{"compound": "MgZnO₂", "space_group": "Cmmm", "system": "neutral O vacancy (site 1 of 2), 32 atoms per supercell", "method": "PBEsol+U", "computed maximum gap around the Fermi energy [eV]": 1.981, "computed E_gap (HOMO-LUMO) [eV]": 1.981, "expt.": "Mg0.5Zn0.5O (alloy): band gap = 4.5 eV (film)"}
{"compound": "ZrWS₂Se₂", "space_group": "P3m1", "method": "optB88-vdW", "mean density of states in a window of roughly ±0.4 eV centred on EF [states/eV per atom]": 0.244}